DFT results

PBEsol predicts that GaSb3SeTe5 in Imm2 (+1% uniaxial strain parallel to [010]) has a cell volume per atom of 28.9 Å^3/atom. PBE predicts that GaAlSb2 in P-4m2 has a cell volume per atom of 30.5 Å^3/atom.